First-principles data

DD-r²SCAN predicts that gold on the silicon site (Au_Si) in beta-Si3N4 (lowest-energy configuration for each charge state) (remark: the supercell may bias an open shell's anisotropy; not checked against measurements) has a biaxial strain coefficient of the formation energy ((001) plane, tensile strain positive) in charge state -2, Fermi energy at the valence-band maximum of -349 meV/%, a strain derivative of the defect formation energy for uniaxial stress along [100] (tensile strain positive), charge state -2, EF at the VBM, minimum over defect orientations of -195 meV/% and a strain coefficient of the formation energy (tension positive) for uniaxial loading along [100] with free lateral relaxation, most positive over orientations, charge -2, Fermi level at EV of 5 meV/%.
HSE06 predicts that W on In's site next to a vacancy of In in InGaZnO4 (P2/m) (with its cations ordered, in its lowest form at each charge) (remark: the supercell may bias an open shell's anisotropy; not checked against measurements) has a biaxial strain coefficient of the formation energy ((001) plane, tensile strain positive) in charge state +1, Fermi energy at the valence-band maximum of 226 meV/% and a strain coefficient of the formation energy for uniaxial stress along [100], tension positive, charge state q = +1, EF = VBM of 65 meV/%.
r2SCAN gives chromium on the aluminum site (Cr_Al) in corundum (Al2O3) (lowest-energy configuration for each charge state) (remark: the supercell may bias an open shell's anisotropy; not checked against measurements) a biaxial strain coefficient of the formation energy ((001) plane, tensile strain positive) in charge state +1, Fermi energy at the valence-band maximum of 26 meV/% and a strain coefficient of the formation energy for uniaxial stress along [100], tension positive, charge state q = +1, EF = VBM of 9 meV/%.
r2SCAN predicts that W on Hf's site next to a vacancy of O in monoclinic HfO2 (P21/c) (in its lowest form at each charge) (remark: the supercell may bias an open shell's anisotropy; not checked against measurements) has a biaxial strain coefficient of the formation energy ((001) plane, tensile strain positive) in charge state +1, Fermi energy at the valence-band maximum of 118 meV/% and a strain coefficient of the formation energy for uniaxial stress along [100], tension positive, charge state q = +1, EF = VBM of 59 meV/%.
HSEsol predicts that silver on the silicon site (Ag_Si) in alpha-quartz SiO2 (lowest-energy configuration for each charge state) (remark: the supercell may bias an open shell's anisotropy; not checked against measurements) has a biaxial strain coefficient of the formation energy ((001) plane, tensile strain positive) in charge state -2, Fermi energy at the valence-band maximum of -106 meV/%, a strain derivative of the defect formation energy for uniaxial stress along [100] (tensile strain positive), charge state -2, EF at the VBM, minimum over defect orientations of -58 meV/% and a strain coefficient of the formation energy (tension positive) for uniaxial loading along [100] with free lateral relaxation, most positive over orientations, charge -2, Fermi level at EV of -25 meV/%.
DD-r²SCAN gives F on O's site next to Mg on In's site in bixbyite In2O3 (Ia-3) (in its lowest form at each charge) (remark: the supercell may bias an open shell's anisotropy; not checked against measurements) a lower bound over defect orientations of the formation energy change per unit tensile biaxial strain in the (001) plane, charge +1, Fermi level at VBM of 3 meV/%, a largest (most positive) strain derivative of the formation energy among defect orientations, (001) biaxial tension, charge state +1, Fermi level at the valence band maximum of 39 meV/%, a strain derivative of the defect formation energy for uniaxial stress along [110] (tensile strain positive), charge state +1, EF at the VBM, minimum over defect orientations of -2 meV/% and a strain coefficient of the formation energy (tension positive) for uniaxial loading along [110] with free lateral relaxation, most positive over orientations, charge +1, Fermi level at EV of 16 meV/%.
r2SCAN gives the hydrogen–vacancy complex (H_i–V_Ca) in Ca1 F2 (Fm-3m, #225) (lowest-energy configuration for each charge state) (remark: the supercell may bias an open shell's anisotropy; not checked against measurements) a biaxial strain coefficient of the defect formation energy ((001) plane, tensile positive), lowest value over all orientations, charge state 0 of -117 meV/%, an upper bound over defect orientations of the formation energy change per unit tensile biaxial strain in the (001) plane, defect charge 0 of 14 meV/%, a strain derivative of the defect formation energy for uniaxial stress along [110] (tensile strain positive), charge state 0, minimum over defect orientations of -33 meV/% and a highest slope of formation energy vs. tensile strain among defect orientations, uniaxial stress along [110], charge 0 of 5 meV/%.
r2SCAN predicts that interstitial nitrogen (N_i) in beta-Ga2O3 (lowest-energy configuration for each charge state) (remark: the supercell may bias an open shell's anisotropy; not checked against measurements) has a biaxial strain coefficient of the formation energy ((001) plane, tensile strain positive) in charge state +1, Fermi energy at the valence-band maximum of -67 meV/% and a strain coefficient of the formation energy for uniaxial stress along [100], tension positive, charge state q = +1, EF = VBM of -10 meV/%.